First-principles data

Compound & Symmetry & Functional & Remark & Result & expt. \\
\hline
TbPoF (211) surface & P2$_1$3, no. 198 & r2SCAN meta-GGA & may be polar & surface energy σ 0.62 J m⁻² & - \\
SnP & Pnnm & r²SCAN+rVV10 & - & ρ 5.39 g/cm³; energy above the convex hull of competing phases 91 meV/atom; cohesive energy of the solid 3.46 eV per atom; total DOS at the Fermi energy 0.19 per eV per atom & SnP (GeP type, tetragonal, I4mm): density = 5.68 g/cm³ (high-pressure phase quenched to ambient, powder X-ray diffraction) \\